freestanding (110)-oriented monoclinic HfO2 (P21/c) thin film with a thickness of 6 cation layers, clean surface by r2SCAN+rVV10 (remark: not checked against measurements) => surface stress f along the 5.25 Å cell axis (f > 0 for tension) -2.41 N/m, surface stress σs perpendicular to the 5.25 Å cell vector (negative if compressive) 1.75 N/m, unsigned shear surface stress along the cell's 5.25 Å side 0.17 N/m
a free-standing (011) film of 8 cation layers cut from polar orthorhombic (Pca21) Hf0.5Zr0.5O2, polar axis c, Hf and Zr in alternate planes, with 1 × (NH2⁻ added on the positive face and H⁺ added on the negative face) per 37 Å² cell by r2SCAN+rVV10 (remark: not checked against measurements) => surface stress f along the 5.25 Å cell axis (f > 0 for tension) -0.14 N/m, surface stress σs perpendicular to the 5.25 Å cell vector (negative if compressive) 3.77 N/m, unsigned shear surface stress along the cell's 5.25 Å side 0.03 N/m